DFT results

Crystal & Space group & Functional & Formation energy [eV per atom] & measured \\
\hline
rhombohedral silver iridium sulfide AgIrS$_2$ & R-3m & r2SCAN+rVV10 & -0.37 & - \\
cubic intermetallic VMn$_3$Co$_4$ & Im-3m & r2SCAN meta-GGA & -0.21 & - \\
hexagonal lanthanum magnesium aluminum sulfide La$_3$MgAlS$_7$ & P6$_3$ & r2SCAN+rVV10 & -2.17 & - \\
Ti3Re23Si3 & R3m & r2SCAN meta-GGA & -0.21 & - \\
1T-TiS$_2$ & - & optB86b-vdW & -1.40 & formation enthalpy -97.3 kcal/mol (α, 298 K) \\
monoclinic Mg$_5$Cd$_{24}$GeSe$_{30}$ & C2 & HSEsol & -0.81 & - \\
Fe5CoGa2 & Pbam & r2SCAN meta-GGA & -0.13 & - \\
monoclinic Na$_3$Y$_4$AgSe$_4$S$_4$ & Cm & r2SCAN meta-GGA & -1.91 & - \\
rhombohedral intermetallic Sr$_2$Pd & R-3m & r2SCAN+rVV10 & -0.38 & - \\
triclinic copper tantalum molybdenum oxide CuTa$_{16}$Mo$_7$O$_{48}$ & P1 & r2SCAN+U & -2.72 & - \\
Ca36IrN11Te18 & P321 & HSEsol & -1.43 & - \\
triclinic strontium tin niobium oxide SrSnNb$_4$O$_{12}$ & P-1 & r2SCAN meta-GGA & -2.83 & - \\